compound	system	functional	remark	result
Si<sub>30</sub>B<sub>8</sub>O<sub>72</sub> glass (a borosilicate with cation ratio B:Si = 4:15)	one triplet O2 molecule	r²SCAN+rVV10	not checked against measurements; the glass is a bond-switching model; the search can miss sites where the gas takes an electron or reacts	median percolation barrier for permeation through 5 glass cells, each measured from the free gas 0.48 eV; ZPE-corrected permeation barrier (highest point on the lowest-barrier path through the glass, relative to the free gas, median of 5 cells) 0.52 eV; activation energy for diffusion, from the most stable site to the top of the easiest path through the glass (median of 5 cells) 0.77 eV; ZPE-corrected diffusion barrier (highest point on the lowest-barrier path through the glass, relative to the most stable site, median of 5 cells) 0.80 eV
TiSi<sub>2</sub>O<sub>6</sub> in the amorphous state	one CH4 molecule, at one cell's bottleneck, in a ring of 4 Ti, 4 Si and 8 O atoms, centred 1.79 Å from the nearest atom of the undisturbed glass, closest contact H to O 2.20 Å	PBE0-D3(BJ) on r²SCAN+rVV10 geometries	not checked against measurements; a learned potential made the glass; bonds of the glass change	activation energy for permeation, from the gas phase to the top of the easiest path through the glass 1.79 eV; percolation barrier for diffusion through the glass, measured from the deepest site 2.15 eV